Calculated properties

r2SCAN+rVV10 gives a surface O atom (bonded to 2 Zr, and to Sn of the adsorbate; 0.1 Å above the adsorbate-free surface's top heavy atom) beside intact adsorbed Sn(NMe2)4 on bare m-ZrO2(-111) surface (θ = 0.75 nm⁻²) a shortest bond length O-Zr of 2.06 Å, a longest bond length O-Zr of 2.17 Å and a bond length O-Sn (to the adsorbate) of 2.24 Å.